Compound & Space group & System & Method & Remark & Result \\
\hline
c-boron arsenide & - & W_i & HSE06 & - & nearest-neighbour W–B distance, charge state +2 2.09 Å; nearest-neighbour W–B distance, charge state +1 2.09 Å; nearest-neighbour W–B distance, charge state 0 2.07 Å \\
electron-induced loss of a singly charged sulfur cation from gas-phase WOS2 leaving neutral WOS and 2 free electrons & - & - & PBE0-D3(BJ)//ωB97X-D3(BJ) & not checked against measurements; a ground state's spin is unsure & thermodynamic threshold (T = 0 K) 15.10 eV \\
aqueous cleavage of the Si-H bond of SiH(SiH3)2-H (a cluster model of silicon) by F⁻ with NH4⁺ & - & 3 further explicit waters, etchant at 1 mol/L, its parts already together, associative path & r2SCAN-D4/SMD//B3LYP-D4 & this method missed its lab check; the change with temperature is unreliable & log10 of the Eyring rate constant per bond (s⁻¹) at 80 °C and 1 M preassociated etchant -1.4 \\
nickel monoaluminide & Pm-3m, no. 221 & freestanding [111]-oriented nanowire, 1.07 nm in diameter,, 38 atoms per repeat, as Al19Ni19 & RPBE on rescaled r2SCAN geometries & - & electronic density of states at the Fermi energy, N(EF) 0.419 states/(eV atom) \\
Aurivillius-phase strontium bismuth tantalate & Cmc21, no. 36 & Ga_Bi & r2SCAN with HSE06 band edges & a further charge may be stable; a charge may not be stable; a lower state may be missing & lower limit of the stable charge states -2 e \\
zinc-blende-type ZnO alloyed with Na and Sc at cation fractions of 4.17% and 4.17%, respectively & - & stress-free, one quasi-random Zn44Na2Sc2O48 cell & r2SCAN+rVV10 & - & cell volume normalised by the number of cation sites 23.80 Å^3 \\
silicon & - & F_Si, charge +1, F relaxed off the site, no free-carrier scattering & HSE06 (partly with r2SCAN force constants) + T-matrix and Boltzmann transport & the same calculation in r2SCAN missed its lab check on dopants that give free carriers; rough, as it's largely extrapolated to long waves; from a small supercell, whose images affect the defect strongly; rough, as an atom is too loosely held to be harmonic; rough, as it relaxed to another structure than r2SCAN's; that move may be an artifact of one k-point; rough, as its distortion may be an artifact of one k-point & κ_lat(300 K) at a defect concentration of 1×10²¹ cm⁻³ 6.92 W/(m·K) \\
free-standing α-PbO2-type (Pbcn) TiO2(110) slab with 4 cation layers & - & indexed on a 4.5 × 5.5 × 4.9 Å cell, bare & r2SCAN+rVV10 & the same calculation in HSE06 missed its lab check; the k-mesh can miss a band edge & mean bulk-based ionization potential (IP) of the top and bottom surfaces 7.50 eV \\